Computed values

Al2 As6 Ga5 Sb1 in R3m, rhombohedral, Sn atom occupying an Al lattice site (next to 4 As), 1 of 6 replaced
functional: r2SCAN+rVV10+SOC
remark: doubtful: it includes the strain energy of another functional's geometry
ΔE_sub: 1.9 eV

(100) Bi1 Br1 Mn1 S2 surface in C2/m, monoclinic, 18.7 Å thick film
functional: hybrid DFT (HSE06)
remark: not the ground state
ionization potential: 5.0 eV

Ir1 Mg1 Ni1 Sc1 in F-43m, cubic, Pt atom occupying an Ir lattice site, 1 of 8 replaced
functional: r2SCAN+rVV10
N(E) within ~0.4 eV of EF: 0.423 states/eV per atom

(0001) Te4 W3 surface in R-3, rhombohedral, 7.8 Å thick film
functional: SOGGA
remark: doubtful: it includes the strain energy of another functional's geometry
specific surface energy: 0.9 J m⁻²